First-principles data

Bi$_{3}$SSb$_{2}$ (C2/m, no. 12)
functional: r2SCAN
θ$_{D}$ from the mean sound velocity: 151.1 K

Ni$_{3}$Ti$_{5}$(110) slab (P4/mmm, no. 123), 10.5 Å film
functional: LDA
remark: doubtful: it includes the strain energy of another functional's geometry
surface energy γ: 2.2 J m-2

HfPtS$_{6}$Sn (P3m1, no. 156)
functional: HSE06+D3
length of lattice vector a: 3.591 Å
c-axis lattice parameter: 17.38 Å

ruthenium (R$\bar{3}$m, no. 166), neutral H interstitial defect (H$_{i}$), 36-atom cell, from the pure elements
functional: rev-vdW-DF2
remark: doubtful: it includes the strain energy of another functional's geometry
formation energy: 0.5 eV